Simulation summary

[RPBE] Si dangling bond backed by three C near the nitrided SiO2/4H-SiC interface on the polar faces, 0.7 Å into the 4H-SiC from interface 1, the Si face, (0001), of 4H-SiC against nitrided SiO2, total charge 0, reaction: Si-H + HCl → Si-Cl + H2 (remark: one path at one site in one model; not checked against measurements): activation barrier in the forward direction = 0.97 eV
[HISS] dangling bond on an As atom bonded to three Ga, near the HfO2–GaAs(110) interface, 1.2 Å into the GaAs from interface 2, the lower (110) face of GaAs against HfO2, total charge 0, reaction: As-H → bare As + H in a nearby bond (remark: one path at one site in one model; the bonds that change differ from those named; not checked against measurements): activation barrier in the forward direction = 1.66 eV, E_a,rev = 1.66 eV, reaction energy = -0.01 eV
[HSE06 hybrid DFT] normal Si-O bond in the near-interface region of SiO2 on Si-strained Si0.75Ge0.25(001), 0.6 Å into the Si0.75Ge0.25 from interface 1, total charge 0, reaction: Si-O + NH3 → Si-NH2 + H-O (remark: one path at one site in one model; the bonds that change differ from those named; not checked against measurements): activation barrier in the forward direction = 1.76 eV, E_a,rev = 0.24 eV, reaction energy = 1.52 eV
[r2SCAN+rVV10] Si dangling bond with three Si back-bonds in the near-interface region of Si(001) covered by SiO2, model 3, 0.8 Å into the Si from interface 2, total charge 0, reaction: Si• + HF → Si-F + H (remark: one path at one site in one model; the released atom ends up bonded, not free; not checked against measurements): activation barrier in the forward direction = 1.05 eV
[HISS] regular Al-O bond near the Al2O3/4H-SiC(0001) interface, 1.3 Å into the amorphous Al2O3 from interface 1, the Si face, (0001), of 4H-SiC against Al2O3, total charge 0, reaction: among the atoms of Al-O + HF, a step that breaks O-H and forms O-H (remark: one path at one site in one model; a more direct path may be much lower; not checked against measurements): activation barrier in the forward direction = 1.13 eV, E_a,rev = 0.74 eV
[r2SCAN meta-GGA] ordinary Ga–O bond near the interface between the Al2O3 film and the In0.5Ga0.5As(110) surface, 0.0 Å into the amorphous Al2O3 from interface 1, the upper (110) face of In0.5Ga0.5As against Al2O3, total charge 0, reaction: Ga-O + H2 → Ga-H + H-O (remark: one path at one site in one model; not checked against measurements): activation barrier in the forward direction = 0.60 eV, E_a,rev = 0.27 eV, reaction energy = 0.34 eV
[HSE06 hybrid DFT] regular O atom near the interface of Si4O5N2 on Si(001), 0.2 Å into the Si from interface 1, total charge +1, reaction: H in a bond of the channel → H on the interface's O (remark: one path at one site in one model; an end point may not be fully relaxed; more than one step, with one saddle converged; the reactants have a lower arrangement; not checked against measurements): activation barrier in the forward direction = 0.88 eV